DFT results

compound; system; functional; remark; quadrupole coupling C_Q of ¹⁷O [MHz]
amorphous InGaZnO4 quenched at 3 K/ps; "O atom (bonded to 2 Ga and 2 Zn; 2.78 Å from the defect) at an O vacancy holding two H (charge +2; as one H on metal and a hydroxyl; the missing O was bonded to 1 In, 1 Ga and 2 Zn; nearest metals Ga at 1.9 Å, Zn at 2.1 Å, Zn at 2.5 Å, In at 2.6 Å and Ga at 3.5 Å)"; HSE06 on r²SCAN geometries; "such values missed their lab check; a learned potential made the glass; includes a lasting rearrangement of the glass"; 4.91